{"formula": "LaTaOs4Ge3", "sg": "I4mm, tetragonal", "xc": "r2SCAN meta-GGA", "density [g/cm³]": 14.01, "cohesive energy [eV/atom]": 6.55, "states at Fermi level [per eV per atom]": 0.41}